Simulation summary

We ran HSE06+D3 on SiGeSb₂Se₆ (R-3, No. 148) (100% unlike-species pairs, R-3 ordering) and found that its E − E(R3 ordering) is 0.031 meV atom⁻¹.